DFT results

[r2SCAN+D3(BJ)] WMoS3Se (space group P3m1, #156), -1.2% (0001) biaxial strain: directionally averaged hole effective mass (harmonic mean) = 0.801 m0, strain energy E_s = 5.081 meV/atom, average in-plane stress (σ_xx + σ_yy)/2 (tensile > 0) = -3.582 GPa
[GGA-PBE] MgCd3Te4 (space group Amm2, #38): directionally averaged hole effective mass (harmonic mean) = 0.204 m0
[PBE+D3(BJ)] indium gallium zinc oxide (InGaZnO4) (space group R3m, #160), uniaxially strained by +1% along [11-20]: directionally averaged hole effective mass (harmonic mean) = 0.973 m0, strain energy E_s = 0.558 meV/atom, uniaxial stress (+ tensile, − compressive) = 1.443 GPa
[LDA] SnGeS2 (space group P4mm, #99) (remark: doubtful: the gap is so narrow that the bands may be inverted): directionally averaged hole effective mass (harmonic mean) = 0.381 m0
[GGA-PBE] Hf3Sn3N8 (space group P-6), at 10 GPa: directionally averaged hole effective mass (harmonic mean) = 1.059 m0
[GGA-PBEsol] LaHfNO2 (space group Pmma, #51) (remark: doubtful): directionally averaged hole effective mass (harmonic mean) = 0.580 m0
[GGA-PBE] ScIn2GaO6 (space group R3) (remark: doubtful): directionally averaged hole effective mass (harmonic mean) = 1.740 m0
[GGA-PBEsol] ZrHf2SiO8 (space group Pm, #6): directionally averaged hole effective mass (harmonic mean) = 1.994 m0
[r²SCAN] Ca2BiNbO6 (space group I4/m, #87): directionally averaged hole effective mass (harmonic mean) = 0.447 m0
[WC] cadmium difluoride (CdF2), freestanding sheet, in-plane ε_xx = ε_yy = +2% (remark: doubtful): directionally averaged hole effective mass (harmonic mean) = 3.108 m0
[PBEsol+D3] Zn7S5Se2 (space group I-4m2, #119), +3.38% shear, axes [001] and [100]: directionally averaged hole effective mass (harmonic mean) = 0.362 m0
[vdW-DF-C09] Si2GeO6 (space group C2), +2.4% biaxial strain in the (001) plane: directionally averaged hole effective mass (harmonic mean) = 3.064 m0
[GGA-PBE] Be2YN2Cl (space group P-6m2, #187), -0.8% (0001) biaxial strain (remark: doubtful): directionally averaged hole effective mass (harmonic mean) = 1.138 m0
[GGA-PBEsol] Cs3ScBr6 (space group Fm-3m, #225) (remark: doubtful): directionally averaged hole effective mass (harmonic mean) = 2.361 m0
[LDA] Al2GaP2As (space group P3m1, #156), +3% (10-10) biaxial strain: directionally averaged hole effective mass (harmonic mean) = 0.169 m0
[GGA-PBEsol] Cd3SeTe2 (space group Imm2), +0.75% biaxial strain in the (010) plane: directionally averaged hole effective mass (harmonic mean) = 0.139 m0, strain energy E_s = 0.701 meV/atom, average in-plane stress (σ_xx + σ_yy)/2 (tensile > 0) = 0.538 GPa